First-principles data

crystal	system	functional	remark	²⁹Si a_iso [MHz]	anisotropic part b of the silicon-29 hyperfine interaction (where A∥ = a + 2b) [MHz]
c-silicon	(V_Si–Ge_Si) defect complex, charge +1, spin 1/2, about Cs symmetry, nucleus: Si with 3 Si at 2.34 to 2.37 Å and 1 Ge at 2.40 Å, 5.99 Å from the atom with the most spin	r2SCAN on HSE06 geometries	sensitive to the k-mesh; the isotropic part lacks core polarization	-17.4	-4.08